{"formula": "Mg2LaZnHg", "sg": "Cmcm, No. 63", "xc": "optB86b-vdW", "DOS near E_F (about ±0.4 eV) [states/eV per atom]": 0.747}
{"formula": "Ga3BN4", "sg": "P-43m", "xc": "hybrid DFT (HSE06)", "computed bandgap [eV]": 3.87}
{"formula": "HfTi3Se8", "sg": "P1", "xc": "MS0", "volume [Å³ per atom]": 21.7}
{"formula": "BaZnO2", "sg": "Cmcm", "case": "+2% biaxial strain in the (010) plane, other dimensions held", "xc": "rigid-ion Morse (force field)", "total energy per atom referenced to zero strain [meV/atom]": 6.933, "mean in-plane normal stress in the tension-positive convention [GPa]": 3.428}
{"formula": "InGa3P2Sb2", "sg": "R3m", "case": "+3% shear strain between [11-20] and [1-100]", "xc": "DFT-PBEsol", "total energy per atom referenced to zero strain [meV/atom]": 2.466, "shearing stress (τ) [GPa]": 1.030}
{"formula": "BNbO4", "sg": "F-43m, No. 216", "case": "(001)-plane biaxial strain: +1%", "xc": "DFT (r2SCAN)", "volumetric mass density [g cm⁻³]": 2.526, "mean nearest-neighbour distance [angstrom]": 1.524, "minimum first-shell distance around O [angstrom]": 1.462, "longest O–neighbour distance in the first coordination sphere [angstrom]": 1.462, "strain component in the direction normal to (001) [%]": -1.421, "experiment": "unstrained BNbO4 (zircon type, I41/amd): density 5.27 g/cm³ (X-ray density)"}
{"formula": "Ti4CuZn", "sg": "P4/mmm, No. 123", "xc": "hybrid DFT (HSE06)", "computed bandgap [eV]": 0.00}
{"formula": "Hf3ZrZn2N2", "sg": "Cm", "xc": "BEEF-vdW", "remark": "doubtful: it includes the strain energy of another functional's geometry", "mixing enthalpy with respect to R-3m Hf2ZnN and R-3m Zr2ZnN [meV/atom]": -0.855}